RPBE+D3 predicts that LiHgB2 (P-6m2) (at 6 GPa) has a density of states within about 0.2 eV of the Fermi level of 0.309 states/eV per atom and a mean Fermi velocity of 5.950 10⁵ m/s. DFT-PBE predicts that NaAg4Bi2 (R-3m) has a volume of 23 Å³/atom.